Computed values

cubic CoCu [Pm-3m, No. 221] was studied in optB88-vdW, where its volume equals 11.4 Å3/atom.
In2SnGeO7 [Cm] was studied in DFT (PBEsol), where its theoretical band gap equals 1.63 eV.
Within r2SCAN meta-GGA, tetragonal Ti2Ru2CoCuAl2 [P-4m2, No. 115] is found to have a formation energy of -0.64 eV/atom.
tetragonal FeSbO4 [I4_1md, No. 109] (FM state) was studied in SCAN (remark: doubtful: it includes the strain energy of another functional's geometry), where its formation energy equals -1.59 eV/atom.